DFT results

r2SCAN gives YAuSCl₂ (space group Pnma) a density of 5.30 g/cm³ and a cohesive energy of 4.40 eV/atom.
r2SCAN gives KBaBi₆ (space group Fm3̄m) a density of 8.96 g/cm³, an energy above competing phases of 109 meV/atom, a cohesive energy of 2.40 eV/atom and a states at Fermi level of 0.57 per eV per atom.
r2SCAN+U gives CaMnF₅ (space group Immm) a density of 3.03 g/cm³ and an energy above competing phases of 33 meV/atom.
DD-r2SCANH with spin-orbit coupling predicts that Sr₂RhH₅ (space group I4mm) has a calculated band gap of 1.43 eV.
r2SCAN predicts that BaCuCoO₃ (space group C2/c) has a density of 5.74 g/cm³, an energy above competing phases of 68 meV/atom and a cohesive energy of 4.84 eV/atom.
r2SCAN predicts that NbCoSi (space group F4̄3m) has an energy of formation of -0.62 eV/atom.
r2SCAN+rVV10 predicts that K₂SrTe₂ (space group P3̄m1) has a calculated band gap of 2.55 eV.
DD-r2SCANH gives calcite-type ScBO3 (space group R-3c) a calculated band gap of 7.77 eV.
HSE06 gives Tl₂SiF₆ (space group Fm3̄m) a calculated band gap of 6.05 eV.
r2SCAN predicts that LiMn₃O₄ (space group P4̄m2) has a largest atomic moment of 3.88 μB, a magnetisation of 0.00 T, a size of the spin polarisation at Fermi level of 0.0 % and a lead of parallel spins over the best other order of -76.1 meV per magnetic atom.
r2SCAN gives NaScTi₂O₆ (space group P2₁/m) an energy of formation of -3.26 eV/atom.
r2SCAN gives Pd₂InBi (space group P4/mmm) a shear modulus of 24 GPa and a Young's modulus of 68 GPa.